Calculated properties

the conversion of surface-bound CH3CH2OH to surface-bound CH3CHOH and one H adatom on Ru(0001) with acac preadsorbed at an areal density of 2.5 nm⁻² (1.59 nm² cell, acac: acetylacetonate) was studied in harmonic transition-state theory on rev-vdW-DF2 (remark: this method missed its lab check on clean surfaces' barriers), where its base-10 logarithm of the forward reaction rate constant in s⁻¹ at 200 °C equals 4.5, its base-10 logarithm of the forward reaction rate constant in s⁻¹ at 300 °C equals 5.9, its base-10 logarithm of the forward reaction rate constant in s⁻¹ at 400 °C equals 7.0 and its log10(k_rev/s⁻¹) at 300 °C, per site at unit coverages equals 5.7.